* rhombohedral CuFeO3 (space group #148): HSE06 (remark: without scattering by spins) κph(300 K) along a from HSE06 Boltzmann transport calculations 14.70 W m⁻¹ K⁻¹, κL along b at 300 K (BTE, HSE06) 14.70 W m⁻¹ K⁻¹, lattice thermal conductivity along the c axis at 300 K (BTE, HSE06) 15.03 W m⁻¹ K⁻¹, mean phonon thermal conductivity κph at 300 K for isotopically pure material (Boltzmann transport, HSE06) 14.89 W m⁻¹ K⁻¹, largest principal value of the lattice thermal conductivity tensor at 300 K (HSE06, phonon BTE) 15.03 W m⁻¹ K⁻¹
* rhombohedral YGaO3 (space group #148): HSE06 κph(300 K) along a from HSE06 Boltzmann transport calculations 5.77 W m⁻¹ K⁻¹, κL along b at 300 K (BTE, HSE06) 5.77 W m⁻¹ K⁻¹, lattice thermal conductivity along the c axis at 300 K (BTE, HSE06) 6.03 W m⁻¹ K⁻¹, κ-weighted median phonon MFP (HSE06, BTE, 300 K) 36.2 nm, mean phonon thermal conductivity κph at 300 K for isotopically pure material (Boltzmann transport, HSE06) 5.86 W m⁻¹ K⁻¹, 4ph share of the total scattering rate of heat-carrying phonons at 300 K (HSE06 phonon BTE) 4.6 %
* Dy3Cu3Sb4 (space group I-43d): HSE06 κph(300 K) along a from HSE06 Boltzmann transport calculations 2.12 W m⁻¹ K⁻¹, κL along b at 300 K (BTE, HSE06) 2.12 W m⁻¹ K⁻¹, lattice thermal conductivity along the c axis at 300 K (BTE, HSE06) 2.12 W m⁻¹ K⁻¹, κ-weighted median phonon MFP (HSE06, BTE, 300 K) 36.7 nm, mean phonon thermal conductivity κph at 300 K for isotopically pure material (Boltzmann transport, HSE06) 2.13 W m⁻¹ K⁻¹, 4ph share of the total scattering rate of heat-carrying phonons at 300 K (HSE06 phonon BTE) 4.2 %
* orthorhombic In2VO5 (space group #33): HSE06 (remark: without scattering by spins, k-mesh untested) κph(300 K) along a from HSE06 Boltzmann transport calculations 5.04 W m⁻¹ K⁻¹, κL along b at 300 K (BTE, HSE06) 3.96 W m⁻¹ K⁻¹, lattice thermal conductivity along the c axis at 300 K (BTE, HSE06) 5.35 W m⁻¹ K⁻¹, mean phonon thermal conductivity κph at 300 K for isotopically pure material (Boltzmann transport, HSE06) 4.79 W m⁻¹ K⁻¹, largest principal value of the lattice thermal conductivity tensor at 300 K (HSE06, phonon BTE) 5.35 W m⁻¹ K⁻¹